Q: What does r2SCAN+rVV10 give for TiSbTe in Immm?
A: The shear modulus is 55.5 GPa and the Young's modulus is 136 GPa.

Q: What does r2SCAN+D4 give for HfAsTe in Immm?
A: The bulk modulus is 91 GPa.